DFT (r2SCAN) predicts that HfZrZn4 (Immm) has an average volume per atom of 16.8 Å^3/atom. DFT (r2SCAN) predicts that CdPb2Te3 (#164) has an average volume per atom of 32.5 Å^3/atom.